Simulation summary

Pt<sub>2</sub>ZnSi<sub>2</sub> [C2/m, No. 12] by DFT-r2SCAN -> mean Zn-site bond distance (CN = 18) 3.220 Å